First-principles data

the gas-phase dissociative electron attachment e⁻ + ZnMe(CH2SiMe3) → Zn(CH2SiMe3) + CH3⁻; PBE0-D3(BJ)//ωB97X-D3(BJ) (remark: not checked against measurements); reaction threshold energy from thermochemistry at 0 K 3.11 eV
initially unpassivated AlN(10-10) with fluorine adsorbed to an areal density of 4.3 atoms/nm², simulation cell with a 0.93 nm² cross-section parallel to the surface; r2SCAN+rVV10 (remark: a rebuilt layer, which a real surface needn't reach; from a provisional projection); baseline mean ICOHP per surviving Al–N back bond, prior to modification, surface Al that goes on to bond 1 added F -5.69 eV; mean ICOHP per intact Al–N back bond in the modified surface, surface Al carrying 1 added F -5.75 eV
gas-phase dissociative ionization e⁻ + Mo(NtBu)2(NH2)2 → Mo(NtBu)(NH2)2 + NtBu⁺ (rearranged) + 2 e⁻; PBE0-D3(BJ)//ωB97X-D3(BJ) (remark: not checked against measurements; a ground state's spin is unsure); reaction threshold energy from thermochemistry at 0 K 10.85 eV
cyclic CH<sub>2</sub>CH<sub>2</sub>CH<sub>2</sub>CH<sub>2</sub>CH<sub>2</sub>CH<sub>2</sub>CH<sub>2</sub>CH<sub>2</sub> adsorbed on the Ir(111) surface; optB88-vdW//rev-vdW-DF2 (remark: the same calculation in rev-vdW-DF2 missed its lab check); adsorption energy, with more negative values meaning stronger binding -0.93 eV; ΔE<sub>f</sub> [CH<sub>4</sub>(g)/H<sub>2</sub>(g) reference] 4.53 eV
polar o-phase (Pca21) HfO<sub>2</sub> (100) film with 6 layers of metal ions and vacuum on both sides, polar axis along c, 1 H<sub>2</sub>O adsorbed on each surface per 25 Å² cell; LDA on r2SCAN+rVV10 geometries (remark: not checked against measurements); formation energy relative to monoclinic P21/c bulk and gas-phase H<sub>2</sub>O at 0 K 130.5 meV per cation; E(parent bulk) − E(monoclinic P21/c bulk) 48.6 meV per cation
Si, gold-aluminum pair (AuSi–AlSi), spin magnetic moments of 2 and 1 μB in charge states 0 and -1, respectively; HISS (remark: the spin is unsure; this method missed its lab check); (0/-) level relative to the valence band maximum 0.73 eV; (0/-) level's depth below the conduction band minimum 0.69 eV
SiF<sub>3</sub>CH<sub>3</sub>* dissociation to SiF<sub>2</sub>CH<sub>3</sub>* + F* at the (110) surface of tungsten; RPBE//rev-vdW-DF2 (remark: not checked against measurements); reaction energy relative to isolated adsorbed species, without coadsorbate interactions -0.24 eV
zinc-blende InP (F-43m), Sn on P's site, charge -1, no free-carrier scattering, 1e20 defects/cm³; HSE06 (partly with r2SCAN force constants) + T-matrix and Boltzmann transport (remark: the same calculation in r2SCAN missed its lab check on dopants that give free carriers; the defect's scattering is probably a little low); lattice thermal conductivity κ<sub>L</sub> at 300 K including only the force-constant perturbation of the defect 40.1 W m-1 K-1
the reaction SiN* → N* + Si* on Al/Ni-terminated NiAl(110); rev-vdW-DF2 (remark: this method missed its lab check); activation energy from the adsorbed reactant 1.02 eV
CH<sub>2</sub>CH<sub>2</sub>CH<sub>2</sub>CHCH ring adsorbed on the Si-terminated (011) face of RhSi in the MnP structure (cell setting b < a < c); r2SCAN+rVV10//rev-vdW-DF2 (remark: the same calculation in rev-vdW-DF2 missed its lab check); adsorption energy, with more negative values meaning stronger binding -1.22 eV; ΔE<sub>f</sub> [CH<sub>4</sub>(g)/H<sub>2</sub>(g) reference] 4.20 eV
the gas-phase ion-pair formation e⁻ + BMe3 → BMe2⁺ + CH3⁻ + e⁻; r2SCAN-D4//ωB97X-D3(BJ) (remark: not checked against measurements); reaction threshold energy from thermochemistry at 0 K 10.31 eV
Ag (Fm-3m, No. 225), self-supporting film (orientation (110), thickness 1.16 nm), thickness of 8 atomic planes; RPBE on rescaled r2SCAN geometries (remark: this method missed its lab check on elements' work functions); Φ 4.01 eV
HfN (Fm-3m, No. 225), substitutional sodium on the hafnium site (NaHf); r2SCAN; Na Bader charge 0.82 e; atomic magnetic moment of sodium 0.0 μB; relaxation volume 0.2 Å3; nearest Na–N separation 2.33 angstrom
Ru(0001), with a quarter layer of O in hcp hollows (2×2), Ta atom (bonded to 5 N) of intact adsorbed Ta(NMe2)5, coverage 0.99 per nm²; r2SCAN on r2SCAN+rVV10 geometries; initial-state Bader charge of Ta (no core hole) 2.57 e; Bader atomic charge q(Ta) in the core-hole final state, hole charge counted 2.22 e; adsorbate's uptake of Bader electrons in response to core ionisation (overstates the charge transfer) 0.68
FeSi-type RuSi (P213), interstitial Ti; r2SCAN with HSE06 band edges + a hydrogenic model with r2SCAN's band mass (remark: an unsure finite-size correction; a lower state may be missing; the guest may have taken a host atom's site; spin-orbit coupling matters here, and is left out; less sure for a partly filled d or f shell; a level near a band edge may be too shallow; this method missed its lab check); (2+/+) level relative to the valence band maximum 0.70 eV; (2+/+) level's depth below the conduction band minimum 0.05 eV
amorphous InGaZnO4 of low density (4.75 g/cm³), H atom (of a hydroxyl; nearest O at 0.981 and 2.16 Å; its O has Ga at 1.97 Å (which has 4 O), In at 2.14 Å (5 O), Zn at 2.47 Å (4 O)) at interstitial H (charge +1; as a hydroxyl; nearest metals Ga at 2.4 Å, In at 2.7 Å, Zn at 2.9 Å, In at 2.9 Å and Zn at 3.2 Å); r2SCAN (remark: such values missed their lab check, which had only other elements; a learned potential made the glass); ²H C_Q 0.249 MHz; quadrupole asymmetry parameter η 0.09
O vacancy holding one H in amorphous Ga-Zn oxide (Ga:Zn = 5:1), site-averaged (5 sites) with 2 Ga + 1 Zn in the surrounding shell; HSE06 (remark: a learned potential made the glass; not checked against measurements; leaves out levels buried in the valence band); occupied Kohn–Sham defect level relative to the CBM, q = -1 -2.03 eV
the gas-phase dissociative electron attachment e⁻ + InMe2(O2CH) → InMe(O2CH)⁻ + CH3; ωB97M-V//ωB97X-D3(BJ) (remark: not checked against measurements); reaction threshold energy from thermochemistry at 0 K 0.92 eV
Mo (Im-3m, No. 229), selenium on the molybdenum sublattice at the γ<sub>us</sub> configuration for (112) slip by 1/2[11-1]; r2SCAN; QTAIM charge of Se in the site adjacent to the fault plane -0.91 e; d<sub>min</sub>(Se–X) at the site nearest the fault plane, X = any neighboring atom 2.663 angstrom; net atomic charge of Se from Bader analysis, far from the fault -0.89 e; shortest bond length of Se in the bulk-like region away from the fault 2.743 angstrom; ΔV<sub>rel</sub> at a site remote from the fault plane -0.6 Å3
the aqueous cleavage of the Si-Ge bond of SiH3-GeH3 (a cluster model of SiGe) by water, 3 further explicit waters, in pure water, an alternative to the lowest path found, associative path; ωB97M-V/SMD//B3LYP-D4 (remark: this method missed its lab check; rough, as a constrained structure stands in for a saddle; ωB97M-V's barriers for Ge and SiGe are far above those from measured etch rates); Gibbs energy of activation at 25 °C taken as the largest increase from the reactants or any preceding minimum 118.5 kJ/mol
N at the coincidence interface of Ir(111) with β-Si3N4(0001), one solute atom per 1.60 nm², matched at 25:3 surface cells, rotated by 30°, Si3N4 strained by 3.2% and 3.2%; RPBE (remark: the same calculation in r2SCAN missed its lab check; an idealized interface, with no sites tried inside the Si3N4); change in Griffith work of interfacial separation per solute atom (Rice-Wang, negative if embrittling), solute on the iridium fracture surface -0.77 eV
amorphous In-Ga-O with In:Ga = 3:1, O atom (bonded to 4 In; 3.58 Å from the defect) at interstitial H (charge +1; as a hydroxyl; nearest metals In at 2.4 Å, Ga at 2.6 Å, In at 2.7 Å, In at 2.9 Å and Ga at 3.2 Å); r2SCAN (remark: such values missed their lab check; a learned potential made the glass); ¹⁷O quadrupole coupling constant (C_Q) 4.09 MHz; quadrupole asymmetry parameter η 0.67
reaction CuO<sub>2</sub>(g) + e⁻ → CuO⁺(g) + O(g) + 2e⁻; B2GP-PLYP-D3(BJ)//ωB97X-D3(BJ) (remark: not checked against measurements; the double hybrid and the other functionals disagree; a ground state's spin is unsure); reaction threshold energy from thermochemistry at 0 K 11.08 eV
the gas-phase dissociative ionization e⁻ + NiI(NH2) → Ni(NH2) + I⁺ + 2 e⁻; r2SCAN-D4//ωB97X-D3(BJ) (remark: not checked against measurements; includes a large, rough spin-orbit shift); reaction threshold energy from thermochemistry at 0 K 13.61 eV
3C-SiC, substitutional lead on the silicon site (PbSi), uncharged; r2SCAN + T-matrix and Boltzmann transport (remark: this method missed its lab check); lattice heat conductivity for 1 × 10¹⁷ defects per cubic centimetre at 300 K 499 W m-1 K-1; κ<sub>L</sub> at 300 K with 1 × 10¹⁸ defects/cm³ 470 W m-1 K-1; lattice heat conductivity for 1 × 10¹⁹ defects per cubic centimeter at 300 K 368 W m-1 K-1; κ<sub>L</sub> at 300 K with 1 × 10²⁰ defects/cm³ 174 W m-1 K-1
H<sub>2</sub> adsorbed on the Co/Si termination of CoSi(100); rev-vdW-DF2; adsorption zero-point energy difference, adsorbed minus free state 0.13 eV; Bader net charge Q<sub>ads</sub> -0.05 e; ΔΦ (after minus before adsorption) at one adsorbate per 1.17 nm² -0.15 eV; maximum harmonic vibrational wavenumber of the adsorbate 2663 1/cm
I⁻ + SiH⁺ ion-pair channel of gas-phase SiHI under electron impact; PBE0-D3(BJ)//ωB97X-D3(BJ) (remark: not checked against measurements); reaction threshold energy from thermochemistry at 0 K 8.16 eV
Zr substitutional at the Mo site of freestanding single-layer 2H-MoSe<sub>2</sub>; dielectric-dependent range-separated hybrid r2SCAN (remark: such values missed their lab check); (-/2-) level relative to the valence band maximum 1.80 eV; (-/2-) level's depth below the conduction band minimum 0.63 eV; (-1/-2) charge transition level relative to the vacuum level -4.18 eV
amorphous Si-O-C network in which 9% of the atoms are C and none are H (model stoichiometry Si<sub>42</sub>C<sub>10</sub>O<sub>64</sub>), one Cl2 molecule, at the migration bottleneck of one glass model, inside a ring with 10 Si, 1 C and 9 O members, centred 2.39 Å from the nearest atom before gas insertion, tightest contact 2.62 Å from guest Cl to host O; r2SCAN+rVV10 (remark: not checked against measurements; the glass is a bond-switching model; for the intact gas, which may also react with the glass); energy barrier for permeation from the gas phase to the highest saddle point on the most favourable path through the glass 0.94 eV; diffusion energy barrier ΔE<sub>diff</sub> (top of the easiest pathway through the glass, with the lowest-energy site as zero) 1.60 eV; zero-point contribution to the permeation barrier 0.04 eV
the gas-phase dissociation (SiH3)2O⁺ → SiH3⁺ + SiH3O; ωB97M-V//ωB97X-D3(BJ) (remark: not checked against measurements); dissociation energy (T = 0 K) 2.83 eV
gas-phase dissociative ionization e⁻ + AlF3(NHMe2) → AlF3⁺ + HNMe2 + 2 e⁻; B2GP-PLYP-D3(BJ)//ωB97X-D3(BJ) (remark: not checked against measurements); reaction threshold energy from thermochemistry at 0 K 16.34 eV
clean Al(111) surface, Cl atom (bonded to Mo, and to Al of the surface; one of 2 alike) of intact adsorbed MoO2Cl2, adsorbed at an areal density of 0.91/nm²; r2SCAN on r2SCAN+rVV10 geometries (remark: partly dissociated, with a bond stretched by over 18%; at best metastable, as a reacted form is lower); initial-state Bader charge of Cl (no core hole) -0.78 e; Bader atomic charge q(Cl) in the core-hole final state, hole charge counted -0.12 e; adsorbate's uptake of Bader electrons in response to core ionisation (overstates the charge transfer) 0.52; initial-state ΔBE(Cl 2p3/2) range across like atoms (max − min) 0.09 eV